Calculations on As on Ga's site next to interstitial H in zinc-blende GaAs [F-43m] (charge +1, C3v symmetry, local vibrational mode: the highest of 2, mainly a stretch of As-H) with r²SCAN yield an anharmonic fundamental wavenumber (along this mode alone) of 2010 cm-1, an anharmonic first-overtone wavenumber of 3925 cm-1, an anharmonic fundamental wavenumber (with D in place of H) of 1449 cm-1, an anharmonic H/D wavenumber ratio of 1.387 and an anharmonic change of the wavenumber (from the harmonic one) of -4.6 %. With r2SCAN ΔSCF on r2SCAN+rVV10 geometries, we obtain for an N atom (bonded to 2 C and Hf; one of 2 alike) of intact adsorbed Hf(NMe2)4 on bare Pd(111) (coverage 0.95 per nm²) (remark: not checked against measurements) a core-level N 1s binding-energy shift (relative to N bonded to 2 C and Hf in gaseous Hf(NMe2)4, after adding the adsorbate-free surface's work function) of -0.18 eV, an initial-state part of the N 1s shift (relative to N bonded to 2 C and Hf in gaseous Hf(NMe2)4, after adding the adsorbate-free surface's work function) of 1.60 eV and a final-state (screening) part of the N 1s shift (relative to N bonded to 2 C and Hf in gaseous Hf(NMe2)4, after adding the adsorbate-free surface's work function) of -1.78 eV. With r2SCAN on r2SCAN+rVV10 geometries, we obtain for the reaction Si-H + H2S → Si-SH + H2 of one molecule with one Si-H bond in amorphous hydrogenated silicon carbide (a-SiC:H) containing 42 at.% hydrogen (Si40C44H60 model) (at one 1.49 Å Si–H bond selected for a low product energy, attacked Si coordinated by 1 H and 3 C, leaving H by 1 Si) (remark: barely checked against measurements; the glass is a bond-switching model; probably about 0.2 eV too low, to judge by coupled cluster on molecules) a transition-state energy (relative to the free gas and the empty glass) of 2.35 eV and an activation barrier (from the molecule's lowest state beside the bond) of 1.37 eV. With r2SCAN+rVV10, we obtain for an unsupported 8-cation-layer Hf0.5Zr0.5O2 (100) slab cleaved from the tetragonal P42/nmc phase (indices on the 3.6×3.6×5.2 Å cell, Hf/Zr in alternate planes, per face and 37 Å² cell 1 × (3 O swapped for 2 N)) (remark: not checked against measurements; it may have no barrier to the lower form; only metastable) an effective coordination number in cation layer 1 (counted from the face with the higher vacuum level) of 4.8, an effective coordination number in cation layer 2 (counted from the face with the higher vacuum level) of 5.7, an effective coordination number in cation layer 3 (counted from the face with the higher vacuum level) of 7.0, an effective coordination number in cation layer 4 (counted from the face with the higher vacuum level) of 6.5, an effective coordination number in cation layer 5 (counted from the face with the higher vacuum level) of 6.6 and an effective coordination number in cation layer 6 (counted from the face with the higher vacuum level) of 6.8. Calculations on the etch step (*Si)SiCl3 + Br(g) → *Si• + SiBrCl3(g) (Br• breaking the last Si-Si back bond; once the site has reacted with 2 Cl2) on Si(100)-(2×1) passivated with one Cl per dimer atom (two per dimer) (1.18 nm^2 surface supercell) with HSE06-D3(BJ)//r2SCAN+rVV10 (remark: this method missed its lab check on barriers; a lower path may exist; includes the strain of a crowded layer; its electronic state is in doubt; semilocal DFT tends to lower or remove radicals' barriers) yield a reverse barrier (from the adsorbed products) of 4.47 eV. With HSE06, we obtain for Re on Si's site in 4H-SiC [P63mc] (4H polytype, charge +2, spin 1/2, on the quasi-cubic site of Si, about C1 symmetry, nucleus: Si with 4 C at 1.87 to 1.94 Å, 3.18 Å from the atom with the most spin) (remark: the isotropic part lacks core polarization) an isotropic ²⁹Si hyperfine coupling a of -28.7 MHz and an axial ²⁹Si hyperfine coupling b (A∥ = a + 2b) of -2.95 MHz. With detailed balance with unit sticking on r2SCAN+rVV10//rev-vdW-DF2, we obtain for CH2NH adsorbed on Al/Cu-terminated θ-CuAl2(101) (remark: the same calculation in rev-vdW-DF2 missed its lab check on binding energies) a log10 of the desorption rate constant in s⁻¹ (200 °C) of -1.4, a log10 of the desorption rate constant in s⁻¹ (300 °C) of 2.0 and a log10 of the desorption rate constant in s⁻¹ (400 °C) of 4.3. Calculations on a C atom (in C8H17FeN2; bonded to 3 H and C; C-C 1.50 Å) of the adsorbed product of the step O-H* + Fe(iPr-amd)2 → O-Fe(iPr-amd)* + HiPr-amd (iPr-amd = N,N'-diisopropylacetamidinato) on (101)-oriented α-cristobalite SiO2 with a single-silanol surface concentration of 4.9 × 10¹⁴ cm⁻² (at a coverage of 0.61/nm²) with HSE06 ΔSCF on r2SCAN+rVV10 geometries (remark: not checked against measurements; the product may have lower forms; less sure, as electrons probably drifted into a level that the hole pulls down) yield a core-level C 1s binding-energy shift (relative to C bonded to 4 H in gaseous CH4) of -0.01 eV.